Computed values

Zr_i in amorphous Ni₅₀Zr₅₀, atom relaxed after insertion at the largest voids, unweighted mean over sites by PBEsol on r2SCAN geometries (remark: not checked against measurements; a learned potential made the glass) -> heat of solution relative to bulk Zr 0.28 eV, solution energy at the transition state of the lowest-barrier hop (bulk Zr reference) 1.44 eV
PtAl₂ (Fm3̄m), Nb_Al defect, rich limits from the elemental reference phases or the onset of spontaneous vacancy formation, neglecting secondary compound phases by optB86b-vdW on r2SCAN geometries (remark: not checked against measurements) -> defect formation energy of dissolved Nb, Pt-rich chemical potentials, bulk Nb reference 0.21 eV, defect formation energy of dissolved Nb, Al-rich chemical potentials, bulk Nb reference 1.54 eV